Simulation summary

## non-crystalline InGaZnO4 formed by cooling at 3 kelvin per picosecond, In atom (bonded to 6 O; 3.60 Å from the defect) at an O vacancy (charge 0; the missing O was bonded to 1 In, 1 Ga and 2 Zn; nearest metals Ga at 1.6 Å, Zn at 1.9 Å, Zn at 2.5 Å, In at 2.5 Å and Ga at 3.5 Å)
HSE06 on r2SCAN geometries results
remark: such values missed their lab check, which had only other elements; a learned potential made the glass
quadrupole coupling C_Q of ¹¹⁵In: -141 MHz